Simulation summary

| Formula | Symmetry | Case | Method | Remark | Result | experiment |
|---|---|---|---|---|---|---|
| ordered Mg<sub>0.5</sub>Zn<sub>0.5</sub>O | P4/mmm, tetragonal | - | DFT-PBEsol | - | static dielectric constant κ 16.1 | - |
| mercury(II) sulfate | F-43m, cubic | - | DFT-PBE | - | density ρ 3.185 g/cm³; mean distance to the closest neighbouring atom 1.605 angstrom; a 8.521 angstrom; mean distance between the mercury site and the 4 closest atoms 2.204 angstrom | HgSO4 (orthorhombic, Pmn21): density = 6.47 g/cm³ (298 K) |
| NbZrPb<sub>2</sub>O<sub>6</sub> | P4/mmm, tetragonal | starting symmetry: Pmmm | rSCAN | - | electronic density of states near the Fermi level (within about 0.2 eV) 0.368 states/eV per atom; total-energy difference E − E_P4/mmm 0.00 meV per atom | - |
| Al<sub>3</sub>Cu<sub>2</sub>Ir | Cmmm, orthorhombic | (001) biaxial strain, ε = +2.4% | DFT-PBEsol | - | mean atomic volume 13.3 Å^3/atom | - |
| HfNbCSi | R3m | - | DFT-r2SCAN | - | formation energy from the elements -0.61 eV atom⁻¹ | - |
| TiMg<sub>2</sub>SiO<sub>6</sub> | R3, rhombohedral | - | DFT-r2SCAN | - | a 4.915 angstrom; cell parameter along the c axis 13.55 angstrom; density ρ 3.876 g/cm³; mean distance to the closest neighbouring atom 1.854 angstrom | - |
| ordered NbW<sub>0.5</sub>Mo<sub>0.5</sub>Se<sub>4</sub> | Imm2, orthorhombic | (010) biaxial strain, ε = +1% | r2SCAN+rVV10 | doubtful | electronic density of states near the Fermi level (within about 0.4 eV) 0.378 states/eV per atom | - |
| ZnPbSiS<sub>4</sub> | R3m, rhombohedral | at p = 6 GPa | PBE+D3(BJ) | - | relative volume variation -12.46 % | - |
| LiIn | R-3m | - | DFT-PBEsol | doubtful: it includes the strain energy of another functional's geometry | total-energy difference E − E_Fd-3m 105.9 meV per atom | - |
| BiSbSe<sub>2</sub>Te | R3m, rhombohedral | [1-100] axis strained uniaxially by -2% | PBE+D3(BJ) | - | elastic strain energy 2.188 meV per atom; σ (uniaxial, tension positive) -1.202 GPa | - |
| C40 chromium disilicide | - | - | GW (G0W0@PBE) | - | calculated direct gap E<sub>g</sub>,dir 0.646 eV | smallest direct gap = 0.67 eV (optical absorption) |
| ordered GeSe<sub>0.5</sub>Te<sub>0.5</sub> | Cm, monoclinic | [010] axis strained uniaxially by -0.75% | DFT-r2SCAN | - | elastic strain energy 0.305 meV per atom; σ (uniaxial, tension positive) -0.485 GPa | - |
| Sn<sub>4</sub>Ni<sub>4</sub>Pr<sub>2</sub>Sm | Immm, orthorhombic | - | DFT-PBE | - | mean atomic volume 21.1 Å^3/atom | - |
| WTi | Cmmm, orthorhombic | (001) biaxial strain, ε = +2% | revPBE | - | mean atomic volume 16.7 Å^3/atom | - |
| ordered Sn<sub>0.125</sub>Si<sub>0.875</sub>C | Pm, monoclinic | +1.5% [010]/[100] shear strain | DFT-PBEsol | - | mean distance to the closest neighbouring atom 1.892 angstrom; distance from silicon to the closest atom in its first coordination shell 1.822 angstrom; longest center-to-vertex distance in the Si coordination polyhedron 1.964 angstrom | - |
| ordered NbZr<sub>0.5</sub>Ti<sub>0.5</sub>O<sub>4</sub> | P-42m, tetragonal | - | RPBE | doubtful: it includes the strain energy of another functional's geometry | formation energy from the elements -2.58 eV atom⁻¹ | - |